Mg2NiAg (space group Fm-3m) / DFT (PBEsol) / formation energy -0.14 eV/atom
tetragonal Ti2Ru (space group P4/mmm) / HSE06 hybrid DFT (remark: doubtful: it includes the strain energy of another functional's geometry) / formation energy -0.64 eV/atom
rhombohedral ScBi2InO6 (space group R3) / MACE-MPA-0 (machine-learned potential) / formation energy -2.03 eV/atom
tetragonal YCu2GeP (space group I4mm) / DFT (PBEsol) / formation energy -0.62 eV/atom
MnPt5 (space group Cmmm) / SOGGA / formation energy -0.21 eV/atom
orthorhombic HfTaW2Si2 (space group Fmm2) / r2SCAN+SOC / formation energy -0.38 eV/atom
rhombohedral Hg2Zn3S2Se3 (space group R3m) / r2SCAN+rVV10+SOC (remark: doubtful: it includes the strain energy of another functional's geometry) / formation energy -0.61 eV/atom
monoclinic Rh4As4Se3S (space group Cm) / r2SCAN meta-GGA / formation energy -0.66 eV/atom
rhombohedral Ni2Ru3 (space group R-3m) / DFT (PBEsol) / formation energy 0.17 eV/atom
tetragonal Cu2AlInSe4 (space group I-4) / HSE06 hybrid DFT (remark: doubtful: it includes the strain energy of another functional's geometry) / formation energy -0.71 eV/atom
rhombohedral K3Ag3Bi2 (space group R-3m) / DFT (PBEsol) / formation energy -0.24 eV/atom
wakefieldite (YVO4) / DFT-LDA / formation energy -3.38 eV/atom
rhombohedral YCu2Al (space group R-3m) / DFT (PBEsol) / formation energy -0.36 eV/atom
monoclinic AlGaV2O8 (space group Cm) / r2SCAN+rVV10 / formation energy -2.62 eV/atom
Mg4SSe3 (space group Pmmm) / HSE06 hybrid DFT / formation energy -1.44 eV/atom
Rb2NaBeF6 (space group Fm-3m) / r2SCAN meta-GGA / formation energy -2.76 eV/atom